La-Pd-In compound LaPdIn2 [#63]
functional: r2SCAN
axial strain εa (%) at a volume strain of 1%: 0.14
per cent change in b-axis length for a unit-cell volume change of 1 per cent: 0.47
relative change in cell parameter c (%) for a relative volume change of 1%: 0.40

barium niobium oxide (Ba4Nb2O9) [#176]
functional: r2SCAN
axial strain εa (%) at a volume strain of 1%: 0.25
relative change in cell parameter c (%) for a relative volume change of 1%: 0.51

zirconium iron silicide (Zr3Fe2Si3) [#63]
functional: r2SCAN
axial strain εa (%) at a volume strain of 1%: 0.28
per cent change in b-axis length for a unit-cell volume change of 1 per cent: 0.39
relative change in cell parameter c (%) for a relative volume change of 1%: 0.33

B33 HfNi [Cmcm]
functional: r2SCAN
axial strain εa (%) at a volume strain of 1%: 0.41
per cent change in b-axis length for a unit-cell volume change of 1 per cent: 0.32
relative change in cell parameter c (%) for a relative volume change of 1%: 0.28

AgBSe2 [#122]
functional: r2SCAN
axial strain εa (%) at a volume strain of 1%: 0.20
relative change in cell parameter c (%) for a relative volume change of 1%: 0.61

vanadium telluride (V3Te4) [#12]
functional: r2SCAN
remark: In frozen waves, with the same functional and other k-points, the mode nearest to the one at 46i cm⁻¹ lies at 24i, so that frequency is doubtful
axial strain εa (%) at a volume strain of 1%: 0.38
per cent change in b-axis length for a unit-cell volume change of 1 per cent: 0.29
relative change in cell parameter c (%) for a relative volume change of 1%: 0.40

manganese iron germanide (MnFeGe) [#164]
functional: r2SCAN
axial strain εa (%) at a volume strain of 1%: 0.17
relative change in cell parameter c (%) for a relative volume change of 1%: 0.66

DySnGe [Cmcm]
functional: r2SCAN
axial strain εa (%) at a volume strain of 1%: 0.17
per cent change in b-axis length for a unit-cell volume change of 1 per cent: 0.57
relative change in cell parameter c (%) for a relative volume change of 1%: 0.26

Sc-Au compound ScAu4 [#87]
functional: r2SCAN
axial strain εa (%) at a volume strain of 1%: 0.36
relative change in cell parameter c (%) for a relative volume change of 1%: 0.28

tungsten selenide (WSe2) [#186]
functional: r2SCAN+rVV10
axial strain εa (%) at a volume strain of 1%: 0.10
relative change in cell parameter c (%) for a relative volume change of 1%: 0.80

nickel germanide (Ni2Ge) [#62]
functional: r2SCAN
axial strain εa (%) at a volume strain of 1%: 0.59
per cent change in b-axis length for a unit-cell volume change of 1 per cent: 0.18
relative change in cell parameter c (%) for a relative volume change of 1%: 0.24

Y3WB7 [Cmcm]
functional: r2SCAN
axial strain εa (%) at a volume strain of 1%: 0.34
per cent change in b-axis length for a unit-cell volume change of 1 per cent: 0.37
relative change in cell parameter c (%) for a relative volume change of 1%: 0.29

cobalt aluminum silicide (Co6Al5Si) [#65]
functional: r2SCAN
axial strain εa (%) at a volume strain of 1%: 0.35
per cent change in b-axis length for a unit-cell volume change of 1 per cent: 0.35
relative change in cell parameter c (%) for a relative volume change of 1%: 0.30

Ho-Tl compound Ho5Tl3 [#193]
functional: r2SCAN
axial strain εa (%) at a volume strain of 1%: 0.26
relative change in cell parameter c (%) for a relative volume change of 1%: 0.48

K3NaMo2O8 [C2/c]
functional: r2SCAN
axial strain εa (%) at a volume strain of 1%: 0.48
per cent change in b-axis length for a unit-cell volume change of 1 per cent: 0.24
relative change in cell parameter c (%) for a relative volume change of 1%: 0.28

ordered Sc1.5Al0.5N [#194]
functional: r2SCAN
axial strain εa (%) at a volume strain of 1%: 0.33
relative change in cell parameter c (%) for a relative volume change of 1%: 0.34

sodium erbium vanadium oxide (Na3ErV2O8) [#14]
functional: r2SCAN
axial strain εa (%) at a volume strain of 1%: 0.43
per cent change in b-axis length for a unit-cell volume change of 1 per cent: 0.13
relative change in cell parameter c (%) for a relative volume change of 1%: 0.33

YC2 [C2/m]
functional: r2SCAN
axial strain εa (%) at a volume strain of 1%: 0.38
per cent change in b-axis length for a unit-cell volume change of 1 per cent: 0.35
relative change in cell parameter c (%) for a relative volume change of 1%: 0.27

GeSb2Se4 [#160]
functional: r2SCAN+rVV10
axial strain εa (%) at a volume strain of 1%: 0.13
relative change in cell parameter c (%) for a relative volume change of 1%: 0.73

YBO3 [#63]
functional: r2SCAN
axial strain εa (%) at a volume strain of 1%: 0.40
per cent change in b-axis length for a unit-cell volume change of 1 per cent: 0.39
relative change in cell parameter c (%) for a relative volume change of 1%: 0.20

Y2NiMnO6 [P21/c]
functional: r2SCAN+U
axial strain εa (%) at a volume strain of 1%: 0.35
per cent change in b-axis length for a unit-cell volume change of 1 per cent: 0.31
relative change in cell parameter c (%) for a relative volume change of 1%: 0.35

molybdenum boride (Mo5B3) [#140]
functional: r2SCAN
axial strain εa (%) at a volume strain of 1%: 0.33
relative change in cell parameter c (%) for a relative volume change of 1%: 0.34

RbMg(CO3)F [P-62m]
functional: r2SCAN
axial strain εa (%) at a volume strain of 1%: 0.26
relative change in cell parameter c (%) for a relative volume change of 1%: 0.48

Co2GeO4 [R-3m]
functional: r2SCAN+U
axial strain εa (%) at a volume strain of 1%: 0.34
relative change in cell parameter c (%) for a relative volume change of 1%: 0.32

CaSn2F6 [P-1]
functional: r2SCAN+rVV10
axial strain εa (%) at a volume strain of 1%: 0.25
per cent change in b-axis length for a unit-cell volume change of 1 per cent: 0.26
relative change in cell parameter c (%) for a relative volume change of 1%: 0.46

titanium niobium carbide (Ti3Nb2C4) [#12]
functional: r2SCAN
axial strain εa (%) at a volume strain of 1%: 0.36
per cent change in b-axis length for a unit-cell volume change of 1 per cent: 0.34
relative change in cell parameter c (%) for a relative volume change of 1%: 0.38

Ag2ZnSiS4 [#7]
functional: r2SCAN
axial strain εa (%) at a volume strain of 1%: 0.25
per cent change in b-axis length for a unit-cell volume change of 1 per cent: 0.39
relative change in cell parameter c (%) for a relative volume change of 1%: 0.34

Ca3SbAs [#59]
functional: r2SCAN+rVV10
axial strain εa (%) at a volume strain of 1%: 0.22
per cent change in b-axis length for a unit-cell volume change of 1 per cent: 0.42
relative change in cell parameter c (%) for a relative volume change of 1%: 0.36

Zr-Ga compound ZrGa [#141]
functional: r2SCAN
axial strain εa (%) at a volume strain of 1%: 0.35
relative change in cell parameter c (%) for a relative volume change of 1%: 0.29

iron cobalt phosphide (FeCoP) [#62]
functional: r2SCAN
axial strain εa (%) at a volume strain of 1%: 0.59
per cent change in b-axis length for a unit-cell volume change of 1 per cent: 0.27
relative change in cell parameter c (%) for a relative volume change of 1%: 0.14

indium sulfide (InS) [#58]
functional: r2SCAN
axial strain εa (%) at a volume strain of 1%: 1.01
per cent change in b-axis length for a unit-cell volume change of 1 per cent: -0.07
relative change in cell parameter c (%) for a relative volume change of 1%: 0.06

BaGeOF4 [Pbcm]
functional: r2SCAN
axial strain εa (%) at a volume strain of 1%: 0.59
per cent change in b-axis length for a unit-cell volume change of 1 per cent: 0.21
relative change in cell parameter c (%) for a relative volume change of 1%: 0.20